Computed values

1. NiSi₃P₄ (I4̄2m, tetragonal): r²SCAN mean lattice thermal conductivity with one isotope of each element at 300 K by the Boltzmann equation in r2SCAN 48.23 W/(m K), share of the heat-carrying phonons' scattering that is by four-phonon collisions at 300 K by the Boltzmann equation in r2SCAN 5 %